At the optPBE-vdW level, the potassium beryllium phosphide KBeP in P63/mmc, hexagonal shows a formation energy of -0.54 eV per atom.
At the DFT (r2SCAN) level, chromium diarsenide (CrAs2) in Pnn2, orthorhombic (at 10 GPa) shows a volume of 16.3 Å³ per atom.
According to vdW-DF3-opt2, the La-Pd-Pt-In compound La2Pd4Pt2In in C2/m, monoclinic has a density of states within about 0.2 eV of the Fermi level of 0.415 states/eV per atom.
According to r2SCAN+rVV10, Pb4SiC3 in P-6m2, hexagonal has a formation energy of 1.78 eV per atom.
At the MACE-MPA-0 (machine-learned potential) level, the Co-Sn-Ni compound CoSnNi6 in P4/mmm, tetragonal shows a volume of 11.9 Å³ per atom.
According to DFT (r2SCAN), the Ti-W-Mn compound TiWMn4 in F-43m, cubic has a volume of 12.2 Å³ per atom.
At the r2SCAN+D3(BJ) level, CABB double perovskite (at 4.5 GPa) shows a mean electron effective mass of 0.29 electron masses.
At the MACE-MPA-0 (machine-learned potential) level, the Co-Ni-In compound Co2NiIn3 in I4/mmm, tetragonal (I4/mmm order with 67% unlike pairs) shows a formation energy of 0.05 eV per atom.
At the DFT (r2SCAN) level, NbCoNi in Cmcm shows a density of states within about 0.2 eV of the Fermi level of 0.745 states/eV per atom, a shear modulus (Hill average) of 85.02 GPa, a Young's modulus (Hill average) of 227.5 GPa, a Poisson's ratio (Hill average) of 0.338, a longitudinal speed of sound in a polycrystal of 6.175 km/s and a transverse speed of sound in a polycrystal of 3.056 km/s.
According to DFT (PBEsol), the Ti-Pd-Au compound TiPdAu6 in C2/m, monoclinic has a density of states within about 0.2 eV of the Fermi level of 0.596 states/eV per atom.
At the rev-vdW-DF2 level, FeS6F2 in P-1 (spins ferromagnetic) shows a volume of 18.6 Å³ per atom.
According to CHGNet 0.3.0 (machine-learned potential), Ag6ZnGa in P-6m2 (at 3 GPa) has a volume of 16.9 Å³ per atom.
According to MACE-MPA-0 (machine-learned potential), Cs3RbOCl2 in Immm has a volume of 39.1 Å³ per atom.
At the DFT (PBEsol) level, EuAg2GeSi in I4mm shows a net magnetic moment of 1.35 μB per atom.
At the DFT (PBEsol) level, SrRu2S6 in P-31m shows a volume of 18.5 Å³ per atom.
At the LAK level, the aluminum tin telluride Al2SnTe in I-42d, tetragonal shows a hole mass (harmonic mean over directions) of 0.312 m_e.